## Ag₄Cu₃Al (space group #156), Ga atom occupying an Al lattice site, 1 in 4
DFT (r2SCAN) results
lattice parameter a: 2.804 angstrom
unit-cell edge length c: 17.70 angstrom
average distance from the dopant site to its 12 nearest neighbors: 2.816 angstrom
volume change per atom: 0.121 %

## SnSi₅C₆ (space group #8), Ge atom occupying a Si lattice site (site 2 of 5), 1 in 15
DFT (r2SCAN) results
substitution energy: 1.14 eV

## Ca2Ir4ZnGa3 (space group P-4m2)
DFT (PBEsol) results
DOS within ~0.4 eV of EF: 0.409 states/eV per atom

## WMo₆ (space group #139), (001) facet, 11.0 Å film
DFT (PBEsol) results
surface energy γ: 3.64 J m-2